Task: estimate the DFT-r2SCAN result for As on Si's site next to F on C's site in 4H-SiC [P63mc] (remark: at or just beyond a band edge in HSE06).
Answer: charge-state transition level (+3/+2) referenced to the VBM -0.44 eV and charge-state transition level (0/−1) referenced to the VBM 2.75 eV

Q: What does r2SCAN+U give for the (001) face of sarcopside-type Ni₃(PO₄)₂ (Ni termination above O, from the bulk band edges)?
A: The CBM depth below vacuum is 2.51 eV.

Q: What does r2SCAN with HSE06 band edges give for F incorporated on the S sublattice (FS) in Ag₂InBS₄ [I4̄, no. 82]?
A: The charge-state transition level (+1/−1) referenced to the VBM is 1.10 eV and the charge-state transition level (+1/−1) under the CBM is 1.05 eV.

Task: estimate the r2SCAN+U result for a neutral P vacancy in Fe2BP3O12 [P63/m] (P-rich).
Answer: formation energy without structural relaxation 16.31 eV and total magnetic moment change ΔM 1 μB

Q: What does DD-RSH-CAM give for an Ag monovacancy (VAg) in ordered AgAlTe₁.₅Se₀.₅ [C2, no. 5]?
A: The charge-state transition level (0/−1) referenced to the VBM is 0.06 eV and the charge-state transition level (0/−1) under the CBM is 2.41 eV.

Q: What does r2SCAN+rVV10 with HSE06 band edges give for interstitial As in In8As7P [F-43m]?
A: The charge-state transition level (+2/+1) referenced to the VBM is 0.13 eV, the charge-state transition level (+2/+1) under the CBM is 0.40 eV, the charge-state transition level (+1/0) referenced to the VBM is 0.42 eV and the charge-state transition level (+1/0) under the CBM is 0.11 eV.

Task: estimate the DFT-r2SCAN result for the (110) face of UPt₄Au [F4̄3m, no. 216] (a half-occupied layer of Pt termination above UPt₂Au).
Answer: outward shift δz of outer Pt atoms with respect to mid-slab -0.36 angstrom

Task: estimate the DFT-HSE06 result for the (001) surface of β-V2O5 [P21/m] (ending in half a plane of O over O, from the bulk band edges).
Answer: CBM depth below vacuum 6.83 eV
Experimentally, V2O5 (Pmmn) has an electron affinity of 6.46 eV.

Q: What does DFT-r2SCAN give for the (0001) face of HoHg₃ [P6₃/mmc, no. 194] (HoHg₃ termination above HoHg₃)?
A: The surface energy γ is 0.74 J/m2.

Task: estimate the DFT-HSE06 result for Sn incorporated on the In sublattice (SnIn) in CuZn₃InS₅ [P1, no. 1] (site at 1.0 0.6 0.2, multiplicity 1, Wyckoff letter a) (remark: further charges may be stable).
Answer: charge-state transition level (+1/−1) referenced to the VBM 1.58 eV and charge-state transition level (+1/−1) under the CBM 0.60 eV

Q: What does r2SCAN+rVV10 with HSE06 band edges give for a Se monovacancy (VSe) in CuHg₂AlSe₄ [I4̄, no. 82] (at the chemical potential limit most favorable to the defect) (remark: further charges may be stable)?
A: The defect formation enthalpy with the Fermi energy at midgap is 1.42 eV.

Q: What does DFT-r2SCAN give for Sn7GeO16 [Immm]?
A: The distance to the convex hull is 20 meV per atom, the E_coh is 4.85 eV per atom, the ρ_calc is 6.84 g cm⁻³ and the formation energy with SOC is -1.836 eV per atom.